- a-SiBCN containing 8 at.% H (Si28B24N54C8H10 cell), reaction Si-N + HBr → Si-Br + H-N of one molecule with one Si-N bond, at one 1.77 Å bond picked for a low transition state and for a low product, with the attacked Si bonded to 3 N and 1 C, and the leaving N to 1 H, 1 B and 1 Si at angles of 108° and 146° to the bond, in the product: r2SCAN+rVV10 (remark: the glass is a bond-switching model; other bonds change too; the molecule splits at another bond first) Bader charge on Si at the site of attack 2.85 e, Bader charge on the leaving N atom -1.67 e, Bader charge q of the Br from the incoming molecule -0.69 e, Bader charge q(H) of the transferred atom 0.45 e
- protolytic elimination of CH4 from Al(CH3)(NH2)Cl + NH3 to form Al(NH2)2Cl in the gas phase: PW6B95-D3(BJ)//ωB97X-D3(BJ) molar reaction enthalpy Δ_rH at T = 298 K -84.5 kJ mol⁻¹
- interstitial oxygen in amorphous gallium zinc oxide (Ga:Zn = 1:2), peroxide site (stable at charge 0), O(1) coordinated by Zn 1.96 Å, Ga 1.98 Å, O(2) by Ga 1.89 Å, Zn 2.08 Å: HSE06 (relaxed in HSE06) (remark: a learned potential made the glass; not checked against measurements, and a related check on crystals missed; one site in one model) effective correlation energy U 0.07 eV
- HZO in Pc, No. 7, H_{i}–Ga_{Hf} center, polar orthorhombic phase, Hf and Zr in alternate (001) planes, charge +1, spin 1/2, about C1 symmetry, nucleus: H with 1 O at 0.98 Å and 1 Zr at 2.42 Å, part of the defect, 3.43 Å from the atom with the most spin: DD-PBE0 on HSE06 geometries (remark: a lower, rearranged state exists) ¹H Fermi contact coupling 0.09 MHz, ¹H anisotropic hyperfine constant b (A∥ = a + 2b) 1.59 MHz, local spin population from Voronoi analysis 0.001 electrons
- reaction NH* → H* + N* on Al/Ni-terminated NiAl(110) precovered with 7.5 Al(CH3) per nm², supercell area of 0.94 nm²: r2SCAN+rVV10//rev-vdW-DF2 (remark: the same calculation in rev-vdW-DF2 missed its lab check on clean surfaces' barriers; the barrier may be too high, as the path starts above the reactants' lowest state; the surface itself rearranges; the layer rearranges into a higher form than its reference, and a lower one may exist) activation barrier for the back reaction starting from separately adsorbed products 2.26 eV, E_TS(covered) − E_TS(clean), both relative to the gas phase 1.88 eV
- gaseous YCl3(NCMe), name: (acetonitrile)trichloroyttrium: binary-encounter-Bethe (BEB) theory on G0W0 levels//ωB97X-D3(BJ) (remark: not checked against measurements) total electron ionization cross section at 12 eV 0.791 Å², total electron ionization cross section at 15 eV 4.00 Å², total electron ionization cross section at 20 eV 8.89 Å², total electron ionization cross section at 30 eV 15.4 Å², total electron ionization cross section at 50 eV 20.5 Å², total electron ionization cross section at 70 eV 21.4 Å²
- bare cubic TaN(100), distorted, C atom (bonded to 3 H and Si; one of 3 alike) of intact adsorbed SiHMe3, coverage 0.65 per nm²: PBEsol ΔSCF on r2SCAN+rVV10 geometries (remark: its lab check passed, but had no case like this; the thin slab distorts; the surface is metastable, as it has a lower form; the slab is probably too thin, so it may be 0.4 eV off; at best metastable, as a reacted form is lower; the hole is probably overscreened in this small cell) C 1s binding energy (referenced to the Fermi level, calibrated to one measured line) 285.35 eV
- rock salt Al0.75Sc0.25N with Mg on 8.33% of the cation sites and Hf on 8.33% of the cation sites, stress-free, one quasi-random Al28Sc12Hf4Mg4N48 cell: r2SCAN+rVV10 cell volume divided by the number of cation sites 19.11 Å^3